Simulation summary

compound & system & functional & remark & electronic reaction energy [eV] & reaction free energy with each gas at 1 bar (200 °C) [eV] & reaction free energy with each gas at 1 bar (300 °C) [eV] & reaction free energy with each gas at 1 bar (400 °C) [eV] \\
\hline
reaction 7/5 WO2Cl2(g) + 4/5 SiH(CH3)3(g) → W(s) + 2/5 WOCl3(g) + 4/5 SiCl2(g) + 12/5 CO(g) + 4 H2(g) & - & RPBE//rev-vdW-DF2 & this method missed its lab check, putting depositions too far uphill & 6.89 & 2.70 & 1.99 & 1.28 \\
reaction 5 MoO2Br2(g) + 8 SiHCl3(g) + 18 H2(g) → Mo5Si3(s) + 5 SiBr2(g) + 24 HCl(g) + 10 H2O(g) & - & rev-vdW-DF2 & this method missed its lab check, putting depositions too far uphill & 17.76 & 12.73 & 11.37 & 10.06 \\
reaction Ir(CH2CHCH2)(CO)3(g) + 17/2 O3(g) → Ir(s) + 3 CO2(g) + 3 CO(g) + 17/2 O2(g) + 5/2 H2O(g) & - & RPBE//rev-vdW-DF2 & this method missed its lab check, putting depositions too far uphill & -28.36 & -33.39 & -34.45 & -35.47 \\
reaction 13 Al(CH3CH(CH2)CH3)3(g) + 3 TiI4(g) → Ti3Al(s) + 12 Al(CH3CH(CH2)CH3)2I(g) + 15/2 CH3CH(CH3)CH3(g) + 15/2 CH3C(CH2)CH3(g) & - & optB88-vdW//rev-vdW-DF2 & this method missed its lab check, putting depositions too far uphill & -0.03 & -8.98 & -10.77 & -12.54 \\
reaction 5 AlH3(N(CH3)3)(g) + Ni(CH2CHCH2)2(g) → NiAl3(s) + 2 AlH2(CH2CHCH2)(g) + 5 N(CH3)3(g) + 11/2 H2(g) & - & r2SCAN+rVV10//rev-vdW-DF2 & this method missed its lab check, putting depositions too far uphill & -0.52 & -4.84 & -5.67 & -6.50 \\
reaction 5 Ti(CH3)2Cp2(g) + 13 Si2H6(g) → Ti5Si3(s) + 10 cyclo[CH(SiH3)CHCHCHCH](g) + 5 C2H4(g) + 3 H2(g) + 13 SiH4(g) & - & optB88-vdW//rev-vdW-DF2 & this method missed its lab check, putting depositions too far uphill & 6.84 & -2.46 & -4.13 & -5.76 \\
reaction 2 Cu(s) + Cu(P(CH3)3)(acac)(g) → Cu3P(s) + 3 C(s) + CO2(g) + 4 CH4(g) & acac: acetylacetonate & optB88-vdW//rev-vdW-DF2 & this method missed its lab check, putting depositions too far uphill & -2.23 & -4.86 & -5.36 & -5.83 \\
reaction MoI₄(g) + 8 SiH₃Cl(g) → MoSi₂(s) + 4 SiCl₂(g) + 2 SiI₂(g) + 12 H₂(g) & - & r2SCAN+rVV10//rev-vdW-DF2 & this method missed its lab check, putting depositions too far uphill & 6.54 & 0.77 & -0.29 & -1.37 \\
reaction Ni(EtCp)2(g) + 2 SiH4(g) → NiSi2(s) + 2 cyclo[C(CHCH3)CHCHCHCH](g) + 5 H2(g) & - & rev-vdW-DF2 & this method missed its lab check, putting depositions too far uphill & 0.00 & -2.73 & -3.22 & -3.71 \\
reaction TiF₄(g) + 16/3 SiH₄(g) → TiSi₂(s) + 1/3 SiHF₃(g) + 3 SiH₃F(g) + 6 H₂(g) & - & r2SCAN+rVV10//rev-vdW-DF2 & this method missed its lab check, putting depositions too far uphill & -0.94 & -2.52 & -2.82 & -3.15 \\
reaction Pt(acac)2(g) + 3/4 CH3CH2OH(g) → Pt(s) + 7/4 Hacac(g) + 3/4 CH3CHO(g) + 3/8 C2H4(g) + 1/2 CO(g) & Hacac: acetylacetone (enol), acac: acetylacetonate & rev-vdW-DF2 & this method missed its lab check, putting depositions too far uphill & -0.06 & -1.63 & -1.92 & -2.20 \\
reaction Cu(hfac)2(g) + 5 H2(g) + 8 O2(g) → Cu(s) + 10 CO2(g) + 12 HF(g) & hfac: hexafluoroacetylacetonate & optB88-vdW//rev-vdW-DF2 & this method missed its lab check, putting depositions too far uphill & -39.38 & -44.70 & -45.92 & -47.14 \\